According to hybrid DFT (HSE06), LaTe2 (Pma2) has a theoretical band gap of 0.00 eV.